{"formula": "Sr₄AgAuO₄F₂", "sg": "C2/m", "xc": "hybrid DFT (HSE06)", "avg. distance from Sr to its 3 NNs [angstrom]": 2.368}